First-principles data

PBEsol run on Ca2Pd4SnGe3 [#21], zinc on the germanium site (Zn_{Ge}) (4-fold site), 1 in 9 finished: ΔE_sub = 0.0 eV
PBEsol run on CaZn3Ga [#107], lithium on the gallium site (Li_{Ga}), 1 in 5 finished: D(E) averaged from about 0.4 eV below to about 0.4 eV above EF = 0.430 states/eV per atom